Simulation summary

compound  symmetry  system  functional  remark  result
vapor-phase ligand metathesis of TaF$_{5}$ with In(CH$_{3}$)$_{3}$ giving Ta(CH$_{3}$)F$_{4}$ and In(CH$_{3}$)$_{2}$F  -  -  r²SCAN-D4//ωB97X-D3(BJ)  not checked against measurements  enthalpy of the singlet transition state for step 2 of 2 relative to the separated reactants at 298 K -58.6 kJ/mol
4H-SiC  -  Ir replacing C (Ir$_{\mathrm{C}}$), polytype 4H, cubic (k) C lattice site, charge state q = +1  r²SCAN + T-matrix  not checked against measurements; the defect's scattering is probably a little low; a charged defect's resonance can depend on the cell's size  lowest resonant phonon-scattering frequency, sharp or broad, from the scattering phase shifts 2.3 THz
monoclinic HfO2  P21/c  Mg on Hf's site next to Nb on Hf's site, charge 0, spin 1/2, about C1 symmetry, nucleus: Hf with 7 O at 2.06 to 2.23 Å, 2.23 Å from the atom with the most spin  HSE06  this charge is never the stable one; the isotropic part lacks core polarization  isotropic hyperfine coupling constant of ¹⁷⁷Hf -16.9 MHz; dipolar ¹⁷⁷Hf hyperfine coupling constant T (A∥ = a$_{iso}$ + 2T) -0.59 MHz
amorphous In-Ga-Zn oxide (In:Ga:Zn = 1:4:1)  -  O atom (bonded to 2 Ga and 1 Zn at 1.80 to 2.14 Å), defect-free, quenched sample 6  LAK on r²SCAN geometries  such values missed their lab check; a learned potential made the glass  oxygen-17 quadrupolar coupling C_Q -4.50 MHz
dissociation of adsorbed SiH$_{4}$ into adsorbed SiH$_{3}$ and H on CO-precovered Ni/Si-terminated NiSi(111) (8.6 CO/nm²)  -  simulation cell of 1.16 nm² in the surface plane  harmonic transition-state theory on r²SCAN+rVV10//rev-vdW-DF2  the same calculation in rev-vdW-DF2 missed its lab check on clean surfaces' barriers; the surface itself rearranges; the layer rearranges into a higher form than its reference, and a lower one may exist; the barrier may be too low, as DFT didn't follow the whole path  log10 k$_{f}$(200 °C) in s⁻¹ -0.2; log10 k$_{f}$(300 °C) in s⁻¹ 1.8; log10 k$_{f}$(400 °C) in s⁻¹ 3.2; log10 of the site-normalized backward rate constant in s⁻¹ at unit coverages, 300 °C -0.3; log10 of the reactive sticking probability at 300 °C, assuming no blocking by the layer -10.3
amorphous oxide of In and Ga in the atomic ratio 2:1  -  In atom (bonded to 5 O; to 6 O without the defect; 3.35 Å from the defect) at an O vacancy holding one H (charge -1; as H on metal; the missing O was bonded to 2 In and 1 Ga; nearest metals Ga at 1.5 Å, In at 2.0 Å, In at 2.6 Å, In at 3.2 Å and Ga at 3.2 Å)  LAK on r²SCAN geometries  such values missed their lab check, which had only other elements; a learned potential made the glass; it may ionize in a larger cell; metals trap two of the electrons, and in HSE06 such forms are almost never as stable as charge +1  ¹¹⁵In quadrupole coupling C_Q (eQV_zz/h) 351 MHz
H$_{2}$O$_{2}$ + Ti(OH)$_{3}$(OTiF$_{2}$(OH)) → TiF$_{2}$(OH)(OOH) + Ti(OH)$_{4}$ (in water)  -  undissociated species, c = 1 mol/L, pure H2O as implicit solvent only  DLPNO-CCSD(T)/CBS//B3LYP-D4 plus ωB97M-V/SMD solvation  checked against only a few measurements  free-energy change ΔG from reactants to products at 25 °C 14.2 kJ/mol
wurtzite AlN  -  vanadium replacing Al, charge +1, spin 1/2, about Cs symmetry, nucleus: Al with 4 N at 1.87 to 1.92 Å, 3.14 Å from the atom with the most spin, mean of 2 alike  PBEsol on HSE06 geometries  not a gapped ground state in this method; sensitive to the k-mesh; the isotropic part lacks core polarization  isotropic component of the aluminum-27 hyperfine interaction 11.9 MHz; ²⁷Al anisotropic hyperfine constant b (A∥ = a + 2b) 1.05 MHz
a-In–Ga–Zn–O with cation ratio In:Ga:Zn = 3:2:1  -  O atom (bonded to 1 In, 1 Ga and 1 Zn at 1.81 to 2.13 Å), quenched, defect-free, sample ID 7  r²SCAN with semicore states  such values missed their lab check; a learned potential made the glass  oxygen-17 quadrupolar coupling C_Q 4.86 MHz
AlSb  F-43m  recoiling Al atom, bonded to 4 Sb, 144-atom cell at 0 K, kicked about 3° off [111], 3° from pointing at a bonded neighbour, on a line that passes 0.1 Å from the Sb atom 2.7 Å ahead, one trajectory after a recoil of 13.1 eV  r²SCAN molecular dynamics  -  PKA displacement at t = 3.5 fs 0.34 Å; PKA displacement at t = 4.69 fs 0.45 Å; PKA displacement at t = 7.2 fs 0.67 Å; PKA displacement at t = 11.94 fs 0.98 Å; PKA displacement at t = 15.8 fs 1.04 Å; PKA displacement at t = 24.23 fs 0.68 Å
(110) surface of aluminum, initially bare, with 1.1 fluorine atoms added per square nanometer  -  recoil ejection of F from the surface, 0.90 nm² slab at 0 K, outermost F launched along the outward normal, 1 bond to substrate Al  r²SCAN molecular dynamics  not checked against measurements; the fragment may still share charge with the slab where its flight was stopped  estimated outward kinetic energy of the ejected F atom after a recoil of 6.581 eV 0.03 eV
first intermediate in the aqueous cleavage of the Ge-N bond of GeF3-NH2 (a cluster model of the oxidised surface of a nitride of Ge) by HF with H3O⁺  -  3 further explicit waters, etchant at 1 mol/L, its parts already together, associative path; at this point: adduct  B3LYP-D4/C-PCM  -  interatomic distance r(Ge-N) for the bond to the departing group 1.843 Å
initially clean InP(110) after adsorption of 1.4 Br atoms per nm²  -  reaction Br(g) → Br(surface), lateral cell area of 1.47 nm²  rev-vdW-DF2//r²SCAN+rVV10  r2SCAN+rVV10 missed its lab check on metals  avg. reaction energy, zero to current coverage -2.58 eV
o-Hf$_{0.5}$Zr$_{0.5}$O$_{2}$(100) on a-Al$_{2}$O$_{3}$  -  Al atom (bonded to 5 O at 1.82 to 2.02 Å; 2.9 Å from the defect's centre; 2.3 Å into the amorphous Al2O3 from the interface) at interstitial O (charge 0; 4.1 Å into the amorphous Al2O3 from the interface) in a stack  HSE06  one small model of the interface; the alloy is an ordered stand-in; a lower structure may be missing  q$_{IAO}$(Al) in the ground state 1.32 e
tetragonal SrTiO$_{3}$  I4/mcm, tetragonal  Co replacing Ti (Co$_{\mathrm{Ti}}$), charge 0, spin 1/2, about C1 symmetry, nucleus: Ti with 6 O at 1.89 to 2.04 Å, 3.89 Å from the atom with the most spin  DD-PBE0 on HSE06 geometries  hardly checked against measurements for such a metal; some of the distortion may be the host's own  isotropic hyperfine parameter a for ⁴⁷Ti 1.21 MHz; axial component of the ⁴⁷Ti hyperfine tensor, (A∥ − a$_{iso}$)/2 0.29 MHz
*CH$_{3}$CHCH → *CH$_{2}$CHCH + *H on NiAl(100) (Al-terminated)  -  -  rev-vdW-DF2  this method missed its lab check  E$_{TS}$ − E$_{IS}$, with the adsorbed reactant as initial state 0.98 eV
the aqueous cleavage of the Si-C bond of Si(OH)3-CH3 (a cluster model of a low-k organosilicate) by water  -  1 further explicit water, in pure water, direct path with no adduct  PBE0-D3(BJ)/SMD//B3LYP-D4  this method missed its lab check  free energy of the pre-reaction complex with respect to the isolated reactants at 25 °C 10.7 kJ/mol; Gibbs free energy of the TS relative to separated reactants, Si-O formation with Si-C cleavage and H transfer, at 25 °C 199.2 kJ/mol; ΔG of the product complex vs. separated reactants (25 °C) -68.7 kJ/mol
adsorbed CH$_{3}$ layer on ZrAl$_{3}$(110) (D0₂₃ structure, Al-terminated)  -  simulation cell of 1.47 nm² in the surface plane  rev-vdW-DF2  the surface itself rearranges  φ (coverage 6.8 nm⁻²) 4.48 eV; mean Bader partial charge summed over each adsorbate, at 6.8 adsorbates per square nanometer -0.71 e; φ (coverage 10.2 nm⁻²) 4.41 eV; mean Bader partial charge summed over each adsorbate, at 10.2 adsorbates per square nanometer -0.72 e
restructured surface of fluorine-containing amorphous SiO$_{2}$ following uptake of 4.1 HF per nm²  -  reaction HF(g) → HF(surface, split or whole), lateral cell area of 1.45 nm²  rev-vdW-DF2//r²SCAN+rVV10  not checked against measurements; a rebuilt layer, which a real surface needn't reach; one patch of a glass that a learned potential made  coverage-averaged reaction energy, 2.8 nm⁻² → this coverage -0.75 eV
Ni$_{2}$Al$_{3}$ intermetallic  P$\bar{3}$m1, trigonal  Cl randomly substituted for Ni, Ni-site fraction 15%, overall site fraction 6.0/100  PBEsol  the lattice partly rebuilt itself on relaxing  root mean square deviation (RMSD) of atomic positions from the lattice sites 0.38 Å; ε₁,max over all cells, relative to the perfect crystal at equal volume, ±2 points 2.6 %
reaction Al(CH3)3* → Al(CH3)2* + CH3* on Al-terminated RuAl(100) precovered with 1.9 tmm per nm²  -  1.07 nm² cell, tmm: trimethylenemethane  harmonic transition-state theory on RPBE//rev-vdW-DF2  -  log10 of the site-normalized backward rate constant in s⁻¹ at unit coverages, 300 °C 4.1
F monomer on the bare WC(0001) surface with W termination  -  -  r²SCAN+rVV10  -  d(ad–W), shortest, most stable site 2.20 Å; adatom height at the lowest-energy site, relative to the outermost atom of the clean surface 1.39 Å; Bader charge at the lowest-energy site -0.74 e; Hirshfeld spin moment (absolute value) of the adsorbed atom at its global-minimum adsorption site 0.00 μ_B
a single Hf adatom at an A step (with a square microfacet) of Os(0001)  -  -  transition-state theory on PBEsol with r²SCAN+rVV10's prefactor  the same calculation in r2SCAN+rVV10 missed its lab check on barriers  edge-diffusion jump rate per path along the base of the step at 25 °C 0.047 s⁻¹; edge-diffusion jump rate per path along the base of the step at 100 °C 27 s⁻¹; edge-diffusion jump rate per path along the base of the step at 250 °C 38000 s⁻¹; edge-diffusion jump rate per path along the base of the step at 400 °C 2.1e+06 s⁻¹
iridium silicide (IrSi)  Pnma, orthorhombic  interstitial S (S$_{\mathrm{i}}$), P_H$_{2}$S = P_H$_{2}$ = 1 bar, solid solution only, compounds not considered  RPBE on rescaled r²SCAN geometries  not checked against measurements  common logarithm of the equilibrium S-to-host atom ratio in solid solution at 100 °C -46.4; common logarithm of the equilibrium S-to-host atom ratio in solid solution at 400 °C -27.2; common logarithm of the equilibrium S-to-host atom ratio in solid solution at 800 °C -18.2
magnesium zinc selenide (MgZnSe$_{2}$)  P$\bar{4}$m2, tetragonal  Co replacing Mg (Co$_{\mathrm{Mg}}$), alloy with ordered site occupancies  HSE06  less sure for a partly filled d or f shell; a charge may not be stable; the host's gap may be too narrow; this method missed its lab check  charge-state transition level (0/−) referenced to the VBM 2.92 eV; charge-state transition level (0/−) under the CBM 0.02 eV
HCl-mediated Cd–Te bond scission in the CdTe model cluster Cd(OH)(H$_{2}$O)$_{2}$-TeH in water  -  3 additional explicit water molecules, 1 M preassociated etchant, incoming ligand binds to the metal first  PBE0-D3(BJ)/SMD//B3LYP-D4  this method missed its lab check; a structure keeps a stray imaginary mode; includes the metal's uptake of water; the metal may hold too few waters  free energy of the pre-reaction complex with respect to the isolated reactants at 25 °C -68.9 kJ/mol; ΔG of TS1 for Cd-Cl bond formation at 25 °C with respect to the separate reactants -56.8 kJ/mol; Gibbs free energy change from the separated reactants to the bond-intact intermediate bearing a new non-water ligand on the metal center at 25 °C -90.4 kJ/mol; Gibbs free energy change ΔG on going from the separated reactants to the second TS (Cd–Te scission) at 25 °C -24.4 kJ/mol; ΔG of the product complex vs. separated reactants (25 °C) -32.4 kJ/mol
step CH$_{3}$NH$_{2}$* → CH$_{3}$* + NH$_{2}$* on the tetragonal polymorph of MoSi$_{2}$, (110) facet, Mo/Si-terminated  -  -  harmonic transition-state theory on rev-vdW-DF2  this method missed its lab check on barriers  log10 k$_{f}$(200 °C) in s⁻¹ -9.9; log10 k$_{f}$(300 °C) in s⁻¹ -5.9; log10 k$_{f}$(400 °C) in s⁻¹ -3.0; log10 of the site-normalized backward rate constant in s⁻¹ at unit coverages, 300 °C -7.2; log10 of the reaction probability per incident gas molecule at 300 °C -11.2
interstitial H near the interface of amorphous HfO2 on monolayer WS2  -  4.3 Å into the amorphous HfO2 from interface 1, bonded to 1 Hf + 1 O at charge +1, bonded to 2 Hf at charge -1  HSE06+D3(BJ)  one site in one model; shallow levels aren't counted  lowest-energy charge state throughout the monolayer WS$_{2}$ gap 1 e
AlF$_{3}$(s)  R-3c  etch reaction AlF3(s) + 3 CH3COOH(g) → Al(CH3COO)3(g) + 3 HF(g)  r²SCAN+rVV10  -  energy of the overall reaction per atom removed 2.99 eV
magnesium cadmium telluride (Mg$_{3}$CdTe$_{4}$)  P$\bar{4}$3m, cubic  B replacing Te (B$_{\mathrm{Te}}$), alloy with ordered site occupancies  HSE06  -  d$_{min}$(B–Cd), q = -2 2.22 Å; off-center distance of the B dopant, charge state -2 0.07 Å
magnesium zinc selenide (MgZn$_{3}$Se$_{4}$)  P$\bar{4}$3m, cubic  Au replacing Zn (Au$_{\mathrm{Zn}}$), alloy with ordered site occupancies  r²SCAN  -  d$_{min}$(Au–Se), q = 0 2.57 Å; off-center distance of the Au dopant, charge state 0 0.01 Å; d$_{min}$(Au–Se), q = -1 2.61 Å; off-center distance of the Au dopant, charge state -1 0.01 Å
gas-phase reaction Nb(CH$_{3}$O)$_{5}$ + N$_{2}$H$_{4}$ → Nb(NH$_{2}$NH)(CH$_{3}$O)$_{4}$ + CH$_{3}$OH  -  -  PW6B95-D3(BJ)//ωB97X-D3(BJ)  the same calculation in ωB97M-V missed its lab check on transition metals' reaction enthalpies  enthalpy change from reactants to products at 298 K 25.0 kJ/mol